Calculated properties

We ran PBEsol on the hcp Ru (10-13)[1-210] symmetrical tilt grain boundary containing Si (solute coverage 1.5 atoms/nm²) (remark: the same calculation in r2SCAN missed its lab check) and found that its segregation energy from its most stable site in bulk Ru (negative if bound) (most stable site) is -0.72 eV.